DFT results

According to r²SCAN, BeSnAsP [Cc] (temperature: 900) has a r2SCAN BTE lattice thermal conductivity along c at 900 K of 7.12 W/(m K).